[HISS] α-Ti (space group P6_3/mmc), +1.2% biaxial strain in the (10-10) plane: density of states within about 0.2 eV of the Fermi level = 0.532 states/eV per atom, mean Fermi velocity = 4.414 10⁵ m/s, energy relative to the unstrained cell = 3.549 meV/atom, mean in-plane stress, positive in tension = 2.985 GPa
[optB88-vdW] TiMoPd (space group P4/nmm): density of states within about 0.2 eV of the Fermi level = 0.642 states/eV per atom
[r2SCAN+rVV10] cubic Nb6InSn (space group Pm-3), +2% uniaxial strain along [001], other dimensions held: density of states within about 0.2 eV of the Fermi level = 1.381 states/eV per atom, energy relative to the unstrained cell = 4.290 meV/atom, uniaxial stress, positive in tension = 3.989 GPa
[DFT (LDA)] tetragonal Hf4RhIn (space group P4/mmm), -1.2% biaxial strain in the (001) plane: density of states within about 0.2 eV of the Fermi level = 0.728 states/eV per atom
[vdW-DF3-opt2] BaZn2GeAs (space group I4mm): density of states within about 0.2 eV of the Fermi level = 0.373 states/eV per atom
[DFT-HSE06] triclinic ordered RuOI0.5Br1.5 (space group P1), on the lattice of Nb2O2IBr3: density of states within about 0.2 eV of the Fermi level = 0.357 states/eV per atom
[DFT-HSE06] tetragonal Sc2RuNi (space group P4/mmm), at 10 GPa: density of states within about 0.2 eV of the Fermi level = 0.287 states/eV per atom
[DFT-PBEsol] TaPdNi2Ge2 (space group P4mm): density of states within about 0.2 eV of the Fermi level = 0.778 states/eV per atom, spin polarisation near the Fermi level = -5.44 %, shear modulus (Hill average) = 57.96 GPa, Young's modulus (Hill average) = 158.1 GPa, elastic constant C11 = 235.8 GPa, elastic constant C12 = 159.4 GPa
[r2SCAN+D3(BJ)] cubic Au3Cu (space group Pm-3m), -4.5% uniaxial strain along [111], other dimensions held (remark: doubtful): density of states within about 0.2 eV of the Fermi level = 0.269 states/eV per atom, mean Fermi velocity = 9.648 10⁵ m/s
[DFT-PBEsol] Ti3N2 (space group R3m), on the lattice of Hf3N2: density of states within about 0.2 eV of the Fermi level = 0.897 states/eV per atom, Drude plasma energy (mean over directions) = 2.295 eV, resistivity times mean free path, ρλ (mean over directions) = 20.06 10⁻¹⁶ Ω m²
[DFT-PBEsol] MoPt (space group Pmma), -0.5% uniaxial strain along [001]: density of states within about 0.2 eV of the Fermi level = 0.744 states/eV per atom, mean Fermi velocity = 3.699 10⁵ m/s, energy relative to the unstrained cell = 0.552 meV/atom, uniaxial stress, positive in tension = -2.206 GPa
[r2SCAN+SOC] TaAgGa (space group P4/nmm): density of states within about 0.2 eV of the Fermi level = 0.498 states/eV per atom
[r2SCAN+rVV10] tetragonal MgLaNiSi2 (space group I-4m2), on the lattice of MgLaPdSi2: density of states within about 0.2 eV of the Fermi level = 0.300 states/eV per atom
[vdW-DF] tetragonal HfTa2N (space group P4/nmm): density of states within about 0.2 eV of the Fermi level = 0.673 states/eV per atom
[DFT (LDA)] rhombohedral ZrRuSi2 (space group R-3m): density of states within about 0.2 eV of the Fermi level = 0.421 states/eV per atom, mean Fermi velocity = 4.364 10⁵ m/s
[DFT-r2SCAN] trigonal InB3N3As (space group P3m1): density of states within about 0.2 eV of the Fermi level = 0.154 states/eV per atom